We ran ωB97M-V/SMD//B3LYP-D4 on the first intermediate in the aqueous cleavage of the Si-N bond of Si(OH)2F-NHSiH3 (a cluster model of silicon nitride) by water (helped by H3PO4) (3 further explicit waters, etchant at 1 mol/L, associative path; at this point: adduct) and found that its Si(central)–N(leaving) Wiberg index is 0.78, its IAO-derived charge of the silicon center is 1.87 e and its charge of the departing N atom in the intrinsic atomic orbital basis is -1.19 e.

When a H interstitial defect in TaN (space group P-62m) (under 1 bar of H2, if no compound forms) is calculated with PBEsol on rescaled r2SCAN geometries (remark: not checked against measurements), the log₁₀ c_eq (dissolved H atoms per host atom, T = 100 °C) is -15.1, the log₁₀ c_eq (dissolved H atoms per host atom, T = 400 °C) is -10.1 and the log₁₀ c_eq (dissolved H atoms per host atom, T = 800 °C) is -7.8.

When an H atom (of a hydroxyl; nearest O at 0.984 and 1.82 Å; its O has Ga at 1.87 Å (which has 3 O), In at 2.18 Å (5 O)) at an O vacancy holding two H (charge +2; as one H on metal and a hydroxyl; the missing O was bonded to 3 In and 1 Ga; nearest metals Ga at 1.9 Å, In at 2.3 Å, In at 2.4 Å, In at 2.6 Å and In at 3.5 Å) in reduced-density amorphous InGaZnO4 (ρ = 5.53 g cm⁻³) is calculated with r2SCAN meta-GGA (remark: such values missed their lab check, which had only other elements; a learned potential made the glass; includes a lasting rearrangement of the glass), the C_Q (e²qQ/h) of ²H is 0.237 MHz and the electric-field-gradient (EFG) asymmetry η is 0.10.

We ran RPBE on bcc W Σ9(114)[1-10] STGB (interstitial P at the boundary) (one P atom per 0.21 nm² of boundary, pulled along its normal at 0 K with the lateral lattice held, 34-site bicrystal 4.5 Å across at its narrowest with boundaries 13 Å apart, strain counted from the clean bicrystal's length, tension positive) (remark: not fully relaxed) and found that its stress along the loading direction at 14.25% strain is 17.9 GPa and its stress along the loading direction at 15% strain is 15.8 GPa.

We ran transition-state theory on r2SCAN+rVV10 on HfCl4 adsorbed on amorphous Ta2O5 surface bearing 4.7 OH groups per nm² (1.27 nm² cell) (remark: not checked against measurements; one patch of a glass that a learned potential made; the slab has a lower form) and found that its Arrhenius E_des for intact molecular desorption at 250 °C is 2.10 eV, its lg(A/s⁻¹) for desorption of the undissociated molecule, T = 250 °C is 17.9, its log10 of the rate coefficient for molecular desorption in s⁻¹ at 150 °C is -7.1, its log10 of the rate coefficient for molecular desorption in s⁻¹ at 250 °C is -2.3, its log10 of the rate coefficient for molecular desorption in s⁻¹ at 350 °C is 0.9 and its log10 of the rate coefficient for molecular desorption in s⁻¹ at 450 °C is 3.2.

We ran RPBE//rev-vdW-DF2 on the reaction Ti(CH3)(Cp)* → Ti(CH3)* + (Cp)* on Al-terminated Al3Ti(110) (remark: the saddle has no imaginary mode on a rigid slab; a much lower path may exist; DFT didn't follow the whole path) and found that its energy barrier for the surface reaction from the adsorbed initial state is 1.62 eV.

We ran r2SCAN meta-GGA on nitrogen vacancy (V_N) in the vicinity of the Si2N2O/Si(001) interface (0.4 Å into the amorphous Si2N2O from interface 1, total charge +1, reaction: among the atoms of the N vacancy + H2, a step that breaks Si-Si and H-H and forms Si-H, Si-H and Si-H) (remark: one path at one site in one model; a more direct path may be much lower; the H2 is bound to the site; the start is hardly a minimum; only H's modes are counted; not checked against measurements) and found that its ZPE correction to the forward barrier (H) is -0.032 eV, its zero-point correction to the forward migration or reaction barrier for ²H is -0.022 eV, its zero-point vibrational energy correction to the reverse activation barrier, ordinary hydrogen (¹H) is -0.073 eV, its zero-point energy correction to the reverse barrier for deuterium is -0.052 eV, its ZPE correction to ΔE_rxn with ordinary hydrogen (protium) is 0.041 eV and its ΔE_ZPE (reaction, D) is 0.029 eV.

When substitutional Cd on the Zn site in ZnTe (space group F-43m) (neutral, 1e20 defects/cm³) is calculated with PBEsol (partly with r2SCAN force constants) + T-matrix and Boltzmann transport (remark: the same calculation in r2SCAN missed its lab check; a lower structure may have been missed; this charge state may not be the stable one), the κ_lat at 300 K with boundary scattering (L = 20 nm) is 2.58 W/mK, the κ_lat at 300 K with boundary scattering (L = 100 nm) is 5.22 W/mK and the κ_lat at 300 K with boundary scattering (L = 1000 nm) is 10.5 W/mK.

When the reaction Ni(CH2CHCH2)Cp(g) + 13/5 Al(C2H5)3(g) → NiAl(s) + 8/5 Al(C2H5)2Cp(g) + 23/5 C2H4(g) + 33/10 H2(g) is calculated with ωB97M-V with measured sublimation enthalpies and rev-vdW-DF2's formation energy of the solid (remark: this method missed its lab check), the 298 K reaction enthalpy is 1.01 eV.

We ran HSE06 + one-dimensional multiphonon theory on Se on Si's site next to a vacancy of Si in diamond cubic Si (space group Fd-3m) (net spin 2 μB at charge 0 and 1 μB at charge -1) (remark: the spin is unsure; such values missed their lab check badly, and real capture can be far faster) and found that its electron trapping cross-section at 300 K, direct multiphonon mechanism, trap charge 0 before capture is 2.3e-15 cm², its electron trapping cross-section at 150 K, direct multiphonon mechanism, trap charge 0 before capture is 3.6e-15 cm², its electron trapping cross-section at 450 K, direct multiphonon mechanism, trap charge 0 before capture is 1.7e-15 cm², its nonradiative electron capture coefficient at 300 K, direct multiphonon emission, for a center initially in charge state 0 is 4.7e-08 cm³/s and its E_a of the electron capture cross section around 300 K, defect initially in charge state 0 is -0.02 eV.

When an S atom (bonded to 2 H, and to Hf of the surface; donating an H bond to O) of intact adsorbed H2S on hydroxylated monoclinic HfO2(-111) surface (2.3 terminal OH/nm², 2.3 bridging OH/nm²) (coverage 0.76 per nm²) is calculated with r2SCAN ΔSCF on r2SCAN+rVV10 geometries (remark: not checked against measurements), the XPS chemical shift of S 2p3/2 vs. S bonded to 2 H in H2S(g) is -1.80 eV, the ΔBE_initial(S 2p3/2) vs. S bonded to 2 H in H2S(g) is 0.18 eV and the core-hole screening part of the S 2p3/2 CLS relative to S coordinated to 2 H in an isolated H2S molecule is -1.98 eV.

When gaseous V(OMe) (name: methoxovanadium) is calculated with PBE0-D3(BJ)//ωB97X-D3(BJ) (remark: not checked against measurements), the vertical ionization potential is 6.75 eV, the adiabatic IE is 6.50 eV, the EA_vert is 0.50 eV, the adiabatic electron affinity is 0.54 eV and the anion vertical detachment energy is 0.58 eV.

We ran CCSD(T)//ωB97X-D3(BJ) on gaseous SiCl2BrI (name: bromodichloroiodosilane) and found that its vertical ionization potential is 10.10 eV and its adiabatic IE is 9.84 eV.

When a Ge atom (bonded to 2 Si at 2.37 to 2.38 Å and 2 Ge at 2.40 to 2.41 Å; 7.4 Å into the Si0.5Ge0.5 from the Si0.5Ge0.5/SiO2 interface at the channel's upper face) in a stack of Si0.5Ge0.5(001) channel strained to Si with HfO2/SiO2 as gate dielectric is calculated with PBEsol ΔSCF on HSE06 geometries (remark: atoms' shifts narrowly missed their lab check; one small model of the interface; the alloy is an ordered stand-in), the ΔE_B(Ge 2p) referenced to the average line position inside the Si0.5Ge0.5 is -0.03 eV, the initial-state shift ΔE_B of the Ge 2p level relative to its mean in the interior of the Si0.5Ge0.5 is -0.02 eV and the final-state term of ΔE_B(Ge 2p) relative to the mean line in the Si0.5Ge0.5 interior is -0.01 eV.

We ran CCSD(T)//ωB97X-D3(BJ) on the gas-phase dissociative ionization e⁻ + MgCpBr → MgCp + Br⁺ + 2 e⁻ (remark: not checked against measurements) and found that its thermochemical onset at 0 K is 15.93 eV.

We ran r2SCAN+rVV10 on rescaled rev-vdW-DF2 geometries on S in place of one Mo atom 1.4 Å below the Mo(100) surface (S relaxes off the site) (remark: the same calculation in rev-vdW-DF2 missed its lab check on pure metals; metastable, as a structure with a displaced host atom lies over 1 eV lower) and found that its formation energy of substitutional S on the Mo site relative to H2S(g) − H2(g) and Mo(s) is 0.70 eV and its energy of the impurity at this site relative to the same kind of site 4.6 Å deep (negative means more stable here) is -1.21 eV.

We ran r2SCAN meta-GGA on interstitial H in amorphous In-Zn oxide (In:Zn = 5:1) (charge -1, as a hydroxyl whose O is bonded to In at 2.26 Å, In at 2.38 Å, In at 2.46 Å, with the next O 2.03 Å from H) (remark: a learned potential made the glass; this method's wavenumbers just missed their lab check) and found that its O-H stretching frequency in the harmonic approximation is 3615 cm^-1, its R_O-H is 0.970 Å and its Bader charge of the hydrogen atom is 0.57 e.

We ran detailed balance with unit sticking on r2SCAN+rVV10//rev-vdW-DF2 on CH3CCH/C54-TiSi2(131) (Si/Ti-terminated, axis convention a < b < c) (remark: the same calculation in rev-vdW-DF2 missed its lab check on binding energies) and found that its log10 of the rate constant for desorption in s⁻¹ at 200 °C is -13.2, its log10 of the rate constant for desorption in s⁻¹ at 300 °C is -7.8 and its log10 of the rate constant for desorption in s⁻¹ at 400 °C is -4.0.

When random substitution of aluminum by molybdenum in RuAl (space group Pm-3m) (2.8 per 100 lattice sites, or 6% of the Al sites) is calculated with r2SCAN on PBEsol geometries, the approximate Ru share of the projected DOS at the Fermi level is 99 %, the approximate Al share of the projected DOS at the Fermi level is 0.0 % and the approximate Mo share of the projected DOS at the Fermi level is 1 %.

When a suspended 1.22 nm diameter [111]-oriented nanowire of Ir (space group Fm-3m) (55 atoms per repeat, 300 K, current along the wire) is calculated with PBEsol on rescaled r2SCAN geometries (remark: not checked against measurements), the G_ball is 10.4 G₀, the Sharvin conductance per unit area is 0.691 ×10¹⁵ S/m², the Sharvin conductance per unit area relative to the bulk value is 0.359 and the conductivity normalised by its bulk value at the same constant τ is 0.105.

When gaseous C2F⁺ (triplet, cation of: fluoroethynyl radical) is calculated with ωB97X-D3(BJ), the harmonic vibrational frequency of mode 1 of 3 (ascending order) is 201 cm^-1, the harmonic vibrational frequency of mode 2 of 3 (ascending order) is 1009 cm^-1 and the harmonic vibrational frequency of mode 3 of 3 (ascending order) is 1905 cm^-1.

When P on Al's site in α-Al2O3 (space group R-3c) (charge -1, spin 1/2, about C3 symmetry, nucleus: Al with 6 O at 1.85 to 1.99 Å, 4.62 Å from the atom with the most spin, mean of 3 alike) is calculated with DD-PBE0 on HSE06 geometries, the aluminum-27 nuclear quadrupole coupling eQV_zz/h is 2.52 MHz and the spin-up minus spin-down electron count in the atom's Voronoi cell is 0.001 electrons.

When the reaction TiI2* + H* → TiI* + HI* on Si-terminated TiSi(210) (axes b < c < a) is calculated with harmonic transition-state theory on RPBE//rev-vdW-DF2 (remark: no saddle, and the path may rise further), the log₁₀(k_1/s⁻¹), forward step, per site with θ = 1 for each adsorbed reactant, T = 200 °C is -8.3, the log₁₀(k_1/s⁻¹), forward step, per site with θ = 1 for each adsorbed reactant, T = 300 °C is -4.4, the log₁₀(k_1/s⁻¹), forward step, per site with θ = 1 for each adsorbed reactant, T = 400 °C is -1.7 and the base-10 logarithm of the per-site reverse rate constant in s⁻¹ at 300 °C and unit coverages is 11.5.

When crystalline InGaZnO4 (R3m) containing 7.7×10²⁰ cm⁻³ of substitutional Nb on 6.25% of the Zn positions (crystal with Ga and Zn in separate layers, periodic array of neutral dopants, at the undoped r2SCAN lattice, no spin-orbit coupling) is calculated with r2SCAN meta-GGA (remark: not checked against measurements; dopant states pin the Fermi level, so the carrier count is an estimate), the VBM energy of the doped crystal relative to the pristine VBM, after alignment at the host cores is -0.085 eV, the Bloch character retained by the valence band edge is 80 %, the projection of the VBM state onto Nb is 0.2 %, the VBM exchange splitting ΔE_ex (minority − majority) is 0.002 eV, the ΔE_C on doping (host-core aligned) is -0.020 eV and the conduction-band-edge spectral weight after doping is 99 %.

When an In atom (neighbours O at 2.05, 2.09, 2.17, 2.17 and 2.28 Å; nearest metal In at 2.92 Å; 2.22 Å from the defect) at an O vacancy (charge +1; the missing O was bonded to 3 In; nearest metals In at 2.0 Å, In at 2.2 Å, In at 2.8 Å, Ga at 3.3 Å and Ga at 3.9 Å) in a-InGaZnO (In:Ga:Zn = 1:2:1) is calculated with LAK on r2SCAN geometries (remark: not checked against measurements; a learned potential made the glass; the isotropic part lacks core polarization; this form is never the stable one in HSE06), the isotropic part of the ¹¹⁵In hyperfine tensor is 988 MHz, the principal value of A(¹¹⁵In) with the smallest magnitude is 933 MHz, the intermediate-magnitude principal value of the ¹¹⁵In hyperfine tensor is 936 MHz and the ¹¹⁵In A-tensor principal value (largest by absolute value) is 1094 MHz.

When the Sn_In-H complex near the amorphous Al2O3/bixbyite In2O3(001) interface (6.6 Å into the bixbyite In2O3 from interface 1) is calculated with HSE06 hybrid DFT (remark: one site in one model; not checked against measurements), the passivation reaction energy with respect to H2 molecules, with the Fermi level at midgap of bixbyite In2O3 (negative = exothermic) is -1.12 eV.

When Na on Ga's site in beta-Ga2O3 (space group C2/m) (charge -1, spin 1/2, on the Ga site with 6 O at a mean 2.00 Å, about C1 symmetry, nucleus: O with 2 Ga at 1.90 to 2.05 Å and 1 Na at 2.28 Å, with the most spin) is calculated with HSE06 hybrid DFT, the integrated p spin density inside the atomic PAW sphere is 0.702 electrons.

We ran transition-state theory with Eckart tunneling on CCSD(T)//ωB97X-D3(BJ) on the gas-phase reaction HCl + SiH(OSiH3)3 → H2 + SiCl(OSiH3)3 (second reactant: a molecular model of a hydride; surface modeled: silica) (remark: not checked against measurements) and found that its decadic logarithm of the reaction rate constant in cm³ per molecule per second at 100 °C in the high-pressure limit is -33.8, its decadic logarithm of the reaction rate constant in cm³ per molecule per second at 200 °C in the high-pressure limit is -29.5, its decadic logarithm of the reaction rate constant in cm³ per molecule per second at 300 °C in the high-pressure limit is -26.6 and its decadic logarithm of the reaction rate constant in cm³ per molecule per second at 400 °C in the high-pressure limit is -24.5.

We ran RPBE//rev-vdW-DF2 on the reaction Rh(EtCp)(chd)* + H* → Rh(chd)* + EtCpH* on Rh(111) (EtCpH: 1-ethylcyclopentadiene, chd: 1,3-cyclohexadiene) (remark: this method puts whole depositions too far uphill) and found that its surface reaction energy ΔE, each adsorbate in its own cell is -1.10 eV.

We ran ωB97X-D3(BJ) on gaseous RuF3(OH)⁺ (doublet, cation of: trifluoro(hydroxo)ruthenium) and found that its stockholder (Hirshfeld) charge on Ru is 1.17 e, its least positive Hirshfeld partial charge among the fluorine atoms is -0.12 e, its highest net charge on an individual fluorine atom from Hirshfeld population analysis is -0.08 e, its Hirshfeld charge on the hydroxyl group is 0.11 e, its Hirshfeld spin density on Ru is 0.70 and its lowest spin population on an individual fluorine atom from Hirshfeld analysis is 0.09.

We ran rev-vdW-DF2 on the surface step CCHO* + O* → CCO* + OH* on the (10-15) face of ruthenium and found that its length of the breaking C-H bond in the transition state is 1.55 Å, its H–O distance in the transition state, forming bond is 1.17 Å, its absolute value of the transition-state imaginary frequency, frozen slab is 1396 cm^-1, its q_Bader(ads) at the TS is -1.63 e and its ΔE_ZPE‡ for the forward reaction is -0.18 eV.

When the gas-phase ion-pair formation e⁻ + ZrCpBr2 → ZrCpBr⁺ + Br⁻ + e⁻ is calculated with ωB97M-V//ωB97X-D3(BJ) (remark: not checked against measurements), the thermochemical onset at 0 K is 7.43 eV.